Calculated properties

Compound & Space group & Method & Shortest Hf–X distance (X in the first shell) [Å] & First-shell Hf bond distance (max.) [Å] \\
\hline
Sc3HfZr2Ni6 & C2/m & DFT (r2SCAN) & 2.671 & 2.752 \\
Hf$_{2}$ZrSSe$_{5}$ & Cm & HSE06+D3 & 2.528 & 2.667 \\